Calculated properties

formula; space group; system; method; remark; result
BaAuScSe3; P21/m, #11; electron transport; HSE06 + SOC; -; "S (900 K, doping 1e+18 cm⁻³) -466 μV/K; S (900 K, doping 1e+19 cm⁻³) -384 μV/K; S (900 K, doping 1e+20 cm⁻³) -190 μV/K; S (900 K, doping 1e+21 cm⁻³) -52 μV/K"
InGa2N3; Cc, #9; electron transport; HSE06 + SOC; -; "S (900 K, doping 1e+18 cm⁻³) -400 μV/K; S (900 K, doping 1e+19 cm⁻³) -211 μV/K; S (900 K, doping 1e+20 cm⁻³) -74 μV/K"
K2Cd(SeO3)2; R-3m, #166; p-type carriers; HSE06 + SOC; The holes are so heavy that they may hop rather than move in bands, which the calculation assumes; "S (900 K, doping 1e+18 cm⁻³) 838 μV/K; S (900 K, doping 1e+19 cm⁻³) 640 μV/K; S (900 K, doping 1e+20 cm⁻³) 441 μV/K; S (900 K, doping 1e+21 cm⁻³) 240 μV/K"
NaZn2(HPO4)(PO4); P-1, #2; electron transport; HSE06 + SOC; -; "S (900 K, doping 1e+18 cm⁻³) -550 μV/K; S (900 K, doping 1e+19 cm⁻³) -353 μV/K; S (900 K, doping 1e+20 cm⁻³) -169 μV/K"
Pt5PbSi; P4/mmm; holes; HSE06 + SOC; -; "S (900 K, doping 1e+18 cm⁻³) -1 μV/K; S (900 K, doping 1e+19 cm⁻³) -1 μV/K; S (900 K, doping 1e+20 cm⁻³) 0 μV/K; S (900 K, doping 1e+21 cm⁻³) 9 μV/K"
Ba3SrMg2Si4O14; Cm, #8; electron transport; HSE06 + SOC; -; "S (900 K, doping 1e+18 cm⁻³) -538 μV/K; S (900 K, doping 1e+19 cm⁻³) -341 μV/K; S (900 K, doping 1e+20 cm⁻³) -159 μV/K"
In4Se3; Pnnm, #58; electron transport; HSE06 + SOC; -; "S (900 K, doping 1e+18 cm⁻³) -351 μV/K; S (900 K, doping 1e+19 cm⁻³) -258 μV/K; S (900 K, doping 1e+20 cm⁻³) -132 μV/K"
SrTa4O11; P6322; electrons; r²SCAN + SOC; -; "S (900 K, doping 1e+18 cm⁻³) -757 μV/K; S (900 K, doping 1e+19 cm⁻³) -559 μV/K; S (900 K, doping 1e+20 cm⁻³) -362 μV/K; S (900 K, doping 1e+21 cm⁻³) -172 μV/K"
Lu2Hf2O7; C2/m, #12; electron transport; HSE06 + SOC; -; "S (900 K, doping 1e+18 cm⁻³) -537 μV/K; S (900 K, doping 1e+19 cm⁻³) -340 μV/K; S (900 K, doping 1e+20 cm⁻³) -158 μV/K"
VSbO5; C2/c, #15; electron transport; HSE06 + SOC; -; "S (900 K, doping 1e+18 cm⁻³) -662 μV/K; S (900 K, doping 1e+19 cm⁻³) -464 μV/K; S (900 K, doping 1e+20 cm⁻³) -269 μV/K; S (900 K, doping 1e+21 cm⁻³) -100 μV/K"
RhF3; R-3c, #167; electron transport; r²SCAN + SOC; The undoped crystal's own electrons and holes change the coefficient by 10 μV/K or more up to 10¹⁸ per cm³ at 900 K, and the second set's often at heavier doping and lower temperature too. Those values hang on the gap, and on giving electrons and holes the same relaxation time. r2SCAN usually makes a gap too narrow. HSE06 gives these bands a gap of 3.12 eV; "S (900 K, doping 1e+18 cm⁻³) -782 μV/K; S (900 K, doping 1e+19 cm⁻³) -692 μV/K; S (900 K, doping 1e+20 cm⁻³) -495 μV/K; S (900 K, doping 1e+21 cm⁻³) -296 μV/K"
La3Ta2N5Se2; I4/mmm; electrons; HSE06 + SOC; -; "S (900 K, doping 1e+18 cm⁻³) -372 μV/K; S (900 K, doping 1e+19 cm⁻³) -292 μV/K; S (900 K, doping 1e+20 cm⁻³) -112 μV/K"
Na3Bi; Fm-3m; electrons; HSE06 + SOC; -; "S (900 K, doping 1e+18 cm⁻³) -89 μV/K; S (900 K, doping 1e+19 cm⁻³) -114 μV/K; S (900 K, doping 1e+20 cm⁻³) -135 μV/K"
HoBi2O4Cl; P4/mmm, #123; p-type carriers; DFT-HSE06; -; "S (900 K, doping 1e+18 cm⁻³) 731 μV/K; S (900 K, doping 1e+19 cm⁻³) 533 μV/K; S (900 K, doping 1e+20 cm⁻³) 338 μV/K; S (900 K, doping 1e+21 cm⁻³) 163 μV/K"
zinc-blende AlAs; F-43m; electrons; r²SCAN + SOC; -; "S (900 K, doping 1e+18 cm⁻³) -608 μV/K; S (900 K, doping 1e+19 cm⁻³) -410 μV/K; S (900 K, doping 1e+20 cm⁻³) -221 μV/K; S (900 K, doping 1e+21 cm⁻³) -85 μV/K"
MgGaAlTe4; I-4, #82; p-type carriers; HSE06 + SOC; -; "S (900 K, doping 1e+18 cm⁻³) 680 μV/K; S (900 K, doping 1e+19 cm⁻³) 483 μV/K; S (900 K, doping 1e+20 cm⁻³) 289 μV/K; S (900 K, doping 1e+21 cm⁻³) 119 μV/K"